Crystal  Case  Method  Energy gap E(S = 1) − E(S = 0) [kJ/mol]
gaseous Y(thd)3(bipy)  from a hypothetical P-1 polymorph, 2 formula units per primitive cell, isotypic with the Dy analogue  r²SCAN on an unrelaxed geometry taken from a crystal  276